Computed values

| Compound | Case | Method | Remark | Result |
|---|---|---|---|---|
| iodine-doped ZnSe (F-43m) with a dopant concentration of 3.4×10²⁰ atoms/cm³ (1.56% of the selenium replaced) | neutral dopants in a periodic supercell, undoped r2SCAN lattice parameters, without SOC | LAK on r2SCAN geometries | the same calculation in HSE06 missed its lab check | optical band gap widening of the undoped host with the same number of electrons in the rigid-band model 0.876 eV; optical effective mass for the same electron doping modeled by a rigid Fermi-level shift in the undoped host 0.312 m_e; unscreened free-carrier plasma energy from rigid filling of the undoped host's conduction bands to the same electron concentration 1.23 eV |
| ZnTe (F-43m) at 6.25% Br occupancy of the Te site (1.1×10²¹ Br atoms per cm³) | regular array of uncharged dopant atoms, r2SCAN+rVV10-optimized cell of the undoped host, spin-orbit effects omitted | TASK on r2SCAN geometries | the same calculation in HSE06 missed its lab check; the sampled k-points may miss some valleys | increase in the optical gap ΔE_g,opt (undoped host, equal electron density in jellium) 0.643 eV; optical mass m_opt with the donors replaced by host atoms and jellium at the same free-electron count 0.301 m_e; Drude plasma frequency of the pristine host with the same electron concentration and a uniform compensating background 2.26 eV |
| ZnS in the cubic F-43m structure with 3.12% of the S atoms replaced by I (8.0×10²⁰ cm⁻³) | neutral dopants in a periodic supercell, undoped r2SCAN lattice parameters, without SOC | HSE06 on r2SCAN geometries | this method missed its lab check | optical band gap widening of the undoped host with the same number of electrons in the rigid-band model 1.133 eV; optical effective mass for the same electron doping modeled by a rigid Fermi-level shift in the undoped host 0.428 m_e; unscreened free-carrier plasma energy from rigid filling of the undoped host's conduction bands to the same electron concentration 1.60 eV |
| GaAs (F-43m) with Mn on 3.12% of the Ga sites (6.9×10²⁰ cm⁻³) | periodic array of neutral dopants, at the undoped r2SCAN lattice, site symmetry -43m, no spin-orbit coupling | TASK on r2SCAN geometries | the same calculation in HSE06 missed its lab check; the Fermi level is uncertain | increase in the optical absorption threshold energy 0.172 eV |
| selenium-doped InSb (F-43m) with a dopant concentration of 2.3×10²⁰ atoms/cm³ (1.56% of the antimony replaced) | regular array of uncharged dopant atoms, r2SCAN+rVV10-optimized cell of the undoped host, spin-orbit effects omitted | r2SCAN | the same calculation in HSE06 missed its lab check; the sampled k-points may miss some valleys | increase in the optical gap ΔE_g,opt (undoped host, equal electron density in jellium) 0.886 eV; optical mass m_opt with the donors replaced by host atoms and jellium at the same free-electron count 0.160 m_e; Drude plasma frequency of the pristine host with the same electron concentration and a uniform compensating background 1.39 eV |
| wurtzite CdS (P63mc) with Cl on 2.78% of the S sites (5.5×10²⁰ cm⁻³) | periodic array of neutral dopants, at the undoped r2SCAN+rVV10 lattice, no spin-orbit coupling | TASK on r2SCAN geometries | the same calculation in HSE06 missed its lab check | optical band gap widening of the undoped host with the same number of electrons in the rigid-band model 0.967 eV; optical effective mass for the same electron doping modeled by a rigid Fermi-level shift in the undoped host 0.396 m_e; unscreened free-carrier plasma energy from rigid filling of the undoped host's conduction bands to the same electron concentration 1.39 eV |
| Ge (Fd-3m) with V on 3.12% of the Ge sites (1.4×10²¹ cm⁻³) | periodic array of neutral dopants, at the undoped r2SCAN lattice, no spin-orbit coupling, conduction band edge taken at L | TASK on r2SCAN geometries | the same calculation in HSE06 missed its lab check | optical bandgap increase of the undoped host with as many holes in a homogeneous neutralizing background 0.968 eV; m*_opt (undoped host + jellium, same hole concentration) 0.299 m_e; unscreened ħω_p (undoped host, same hole concentration in jellium) 2.51 eV |
| ZnSe (F-43m) at 6.25% P occupancy of the Se site (1.4×10²¹ P atoms per cm³) | neutral dopants in a periodic supercell, undoped r2SCAN lattice parameters, without SOC | LAK on r2SCAN geometries | the same calculation in HSE06 missed its lab check | increase in the optical absorption threshold energy 0.315 eV |
| ZnSe (F-43m) with N on 1.56% of the Se sites (3.4×10²⁰ cm⁻³) | periodic array of neutral dopants, at the undoped r2SCAN lattice, no spin-orbit coupling | r2SCAN | the same calculation in HSE06 missed its lab check | increase in the optical gap ΔE_g,opt (undoped host, rigid bands, equal hole density) 0.186 eV; Drude effective mass for an equal density of holes in the rigid bands of the undoped host 0.680 m_e; rigid-band unscreened plasma energy of the pristine host at equal hole density 0.835 eV |
| InGaZnO4 (R3m) with Tl on 11.1% of the Zn sites (1.4×10²¹ cm⁻³) | crystal with Ga and Zn in separate layers, periodic array of neutral dopants, at the undoped r2SCAN lattice, no spin-orbit coupling | LAK on r2SCAN geometries | the same calculation in HSE06 missed its lab check | optical band gap widening of the undoped host with the same number of electrons in the rigid-band model 1.323 eV; optical effective mass for the same electron doping modeled by a rigid Fermi-level shift in the undoped host 0.466 m_e; unscreened free-carrier plasma energy from rigid filling of the undoped host's conduction bands to the same electron concentration 2.01 eV |
| ZnSe (F-43m) at 6.25% As occupancy of the Se site (1.4×10²¹ As atoms per cm³) | neutral dopants in a periodic supercell, undoped r2SCAN lattice parameters, without SOC | HSE06 on r2SCAN geometries | this method missed its lab check | increase in the optical gap ΔE_g,opt (undoped host, rigid bands, equal hole density) 0.441 eV; Drude effective mass for an equal density of holes in the rigid bands of the undoped host 0.693 m_e; rigid-band unscreened plasma energy of the pristine host at equal hole density 1.65 eV |
| copper-doped CdTe (F-43m) with a dopant concentration of 9.0×10²⁰ atoms/cm³ (6.25% of the cadmium replaced) | regular array of uncharged dopant atoms, r2SCAN+rVV10-optimized cell of the undoped host, spin-orbit effects omitted | HSE06 on r2SCAN geometries | this method missed its lab check | increase in the optical absorption threshold energy 0.141 eV; hole conductivity effective mass 0.625 m_e; bare free-carrier plasmon energy 1.41 eV |